Simulation summary

With rev-vdW-DF2, we obtain for the band of the N-H stretch of hydrogen-bonded NH bonded to two Si (one mode per cell) at the reacting site after the step N-H* + SiMe3Cl → N-SiMe3* + HCl on β-Si3N4(0001) with 6.0 NH2 and 6.0 NH per nm² (1.5 nm² cell) (remark: the product may have lower forms) a mean length of the stretching bonds of 1.037 Å.